Computed values

tetragonal VPd12Bi3 intermetallic in P4/mmm, no. 123
functional: r2SCAN meta-GGA
nearest neighbours (Pd–Pd): 2.74 Å
nearest neighbours (V–Pd): 2.74 Å
nearest neighbours (Pd–Bi): 2.86 Å

SrCe2S4 in I-42d
functional: r2SCAN meta-GGA
nearest neighbours (Ce–S): 2.87 Å
nearest neighbours (Sr–S): 2.97 Å

orthorhombic barium nickel uranium sulfide (BaNiUS3) in Cmcm, no. 63
functional: r2SCAN meta-GGA
nearest neighbours (Ni–S): 2.29 Å
nearest neighbours (U–S): 2.68 Å
nearest neighbours (Ba–S): 3.13 Å

orthorhombic cerium rhodium germanide (CeRhGe) in Pnma, no. 62
functional: r2SCAN meta-GGA
nearest neighbours (Rh–Ge): 2.58 Å
nearest neighbours (Ce–Rh): 2.80 Å

tetragonal scandium tantalum germanide (ScTaGe) in P4/nmm, no. 129
functional: r2SCAN meta-GGA
nearest neighbours (Ta–Ge): 2.77 Å
nearest neighbours (Sc–Ge): 2.84 Å

tetragonal Ru3ZnAl4 intermetallic in P4/mmm, no. 123
functional: r2SCAN meta-GGA
nearest neighbours (Ru–Al): 2.54 Å
nearest neighbours (Zn–Al): 2.66 Å

monoclinic NiCO4 in P2_1, no. 4
functional: r2SCAN+U
nearest neighbours (O–O): 1.20 Å
nearest neighbours (C–O): 1.25 Å
nearest neighbours (Ni–O): 1.97 Å

orthorhombic Y3GeO2 in Immm, no. 71
functional: r2SCAN meta-GGA
nearest neighbours (Y–O): 2.39 Å
nearest neighbours (Y–Ge): 2.72 Å

cubic chromium tin telluride (Cr2SnTe4) in Fd-3m, no. 227
functional: r2SCAN+rVV10
nearest neighbours (Cr–Te): 2.78 Å
nearest neighbours (Sn–Te): 2.92 Å

Ba4Zn3 in I4/mmm
functional: r2SCAN+rVV10
nearest neighbours (Ba–Zn): 3.19 Å

tetragonal Hf2FeRh intermetallic in P4/mmm, no. 123
functional: r2SCAN meta-GGA
nearest neighbours (Hf–Fe): 2.78 Å
nearest neighbours (Hf–Rh): 2.78 Å

Au2InGa2 in P21/m
functional: r2SCAN meta-GGA
nearest neighbours (Au–Ga): 2.58 Å
nearest neighbours (Ga–Ga): 2.59 Å
nearest neighbours (Au–In): 2.75 Å

monoclinic CaAuIn3 intermetallic in P2_1/m, no. 11
functional: r2SCAN meta-GGA
nearest neighbours (Au–In): 2.69 Å
nearest neighbours (Ca–Au): 3.12 Å

trigonal Pa2N2S in P-3m1, no. 164
functional: r2SCAN meta-GGA
nearest neighbours (Pa–N): 2.27 Å
nearest neighbours (Pa–S): 2.93 Å

ZrB12H12 in C2/c
functional: r2SCAN meta-GGA
nearest neighbours (B–H): 1.19 Å
nearest neighbours (Zr–H): 2.15 Å

Sr2PdPt in P21/m
functional: r2SCAN meta-GGA
nearest neighbours (Pd–Pt): 2.76 Å
nearest neighbours (Sr–Pd): 3.15 Å

monoclinic lithium copper oxide (Li8Cu5O10) in Cm, no. 8
functional: r2SCAN meta-GGA
nearest neighbours (Cu–O): 1.83 Å
nearest neighbours (Li–O): 1.89 Å

Zr2NbGe6 in C222
functional: r2SCAN meta-GGA
nearest neighbours (Ge–Ge): 2.71 Å
nearest neighbours (Nb–Ge): 2.72 Å
nearest neighbours (Zr–Ge): 2.75 Å

orthorhombic Sc3Rh3Ga8 intermetallic in Immm, no. 71
functional: r2SCAN meta-GGA
nearest neighbours (Ga–Ga): 2.44 Å
nearest neighbours (Rh–Ga): 2.52 Å
nearest neighbours (Sc–Rh): 2.85 Å
nearest neighbours (Sc–Ga): 2.93 Å

orthorhombic NiMn5O4(BO3)2 in Pmc2_1, no. 26
functional: r2SCAN+U
nearest neighbours (B–O): 1.37 Å
nearest neighbours (Mn–O): 1.94 Å
nearest neighbours (Ni–O): 1.99 Å

triclinic C20H14F4O4 in P-1, no. 2
functional: r2SCAN+rVV10
nearest neighbours (C–H): 1.08 Å
nearest neighbours (C–O): 1.22 Å
nearest neighbours (C–C): 1.35 Å
nearest neighbours (C–F): 1.35 Å

Ca3Ni4Si4 in I-43m
functional: r2SCAN meta-GGA
nearest neighbours (Ni–Si): 2.23 Å
nearest neighbours (Ca–Si): 2.93 Å

tetragonal barium indium germanide (Ba5In2Ge) in I4/mcm, no. 140
functional: r2SCAN meta-GGA
nearest neighbours (In–In): 2.79 Å
nearest neighbours (Ba–In): 3.60 Å
nearest neighbours (Ba–Ge): 3.68 Å

BiMg2MnO6 in R3
functional: r2SCAN+U
nearest neighbours (Mn–O): 1.91 Å
nearest neighbours (Mg–O): 2.01 Å
nearest neighbours (Bi–O): 2.17 Å